First-principles data

With PBE+D3(BJ), we obtain for ordered InTe0.5Se0.25S0.25 (P3m1) (P3m1 order with 25% unlike pairs) an a-axis lattice constant of 4.149 Å, a cell length c of 16.95 Å, a crystal density of 5.426 g/cm3 and a nearest-neighbor distance averaged over all atoms of 2.723 Å.

Calculations on CoNiB (Fmmm) (at 4 GPa) with DFT-PBEsol yield an a-axis lattice constant of 4.130 Å, a b-axis length of 6.909 Å, a cell length c of 6.957 Å, a crystal density of 8.596 g/cm3, a nearest-neighbor distance averaged over all atoms of 2.088 Å and a shortest center-to-vertex distance in the B coordination polyhedron of 2.065 Å.

With DFT-PBEsol, we obtain for NaYAsBr (P4/mmm) (-1% biaxial strain in the (001) plane) an a-axis lattice constant of 4.003 Å, a cell length c of 5.995 Å, a crystal density of 4.610 g/cm3, a nearest-neighbor distance averaged over all atoms of 2.831 Å, a shortest center-to-vertex distance in the Na coordination polyhedron of 2.831 Å and a maximum distance from Na to its first-shell neighbors of 2.997 Å.

With DFT-r2SCAN, we obtain for Cs2SnI6 (Fm-3m) an a-axis lattice constant of 11.84 Å, a crystal density of 4.590 g/cm3, a nearest-neighbor distance averaged over all atoms of 3.174 Å, a shortest center-to-vertex distance in the I coordination polyhedron of 2.884 Å and a maximum distance from I to its first-shell neighbors of 2.884 Å. Experiment gives it a = 11.628 Å (cubic, powder, 298 K, XRD Rietveld refinement).

Calculations on LuScTa2O8 (P2) (-0.8% biaxial strain in the (001) plane) with DFT-PBE yield an a-axis lattice constant of 4.880 Å, a b-axis length of 5.729 Å, a cell length c of 5.238 Å, a crystal density of 8.055 g/cm3, a nearest-neighbor distance averaged over all atoms of 1.974 Å and a shortest center-to-vertex distance in the O coordination polyhedron of 1.901 Å.

With DFT-PBE, we obtain for La2NiLiSb4 (P-4m2) an a-axis lattice constant of 4.458 Å, a cell length c of 10.11 Å, a crystal density of 6.862 g/cm3 and a nearest-neighbor distance averaged over all atoms of 2.929 Å.

Calculations on LiInPCl (P-6m2) with DFT-PBE yield an a-axis lattice constant of 5.038 Å, a cell length c of 4.917 Å, a crystal density of 2.892 g/cm3 and a nearest-neighbor distance averaged over all atoms of 2.458 Å.

Calculations on WVO4 (Pmn21) (+3% biaxial strain in the (010) plane) with DFT-PBE yield an a-axis lattice constant of 2.923 Å, a b-axis length of 9.243 Å, a cell length c of 4.937 Å, a crystal density of 7.438 g/cm3, a nearest-neighbor distance averaged over all atoms of 1.947 Å and a shortest center-to-vertex distance in the V coordination polyhedron of 1.923 Å.